Computed values

TiRh2 (Cmmm) / BEEF-vdW / cell volume per atom: 14.7 Å^3/atom
Zr4SeS3 (I4mm) / HSE / cell volume per atom: 18.4 Å^3/atom